[MACE-MPA-0 (machine-learned potential)] NbTaCN (P-6, hexagonal), +0.75% biaxial strain in the (11-20) plane: energy relative to the unstrained structure = 1.495 meV atom⁻¹, mean in-plane stress (negative in compression) = 2.704 GPa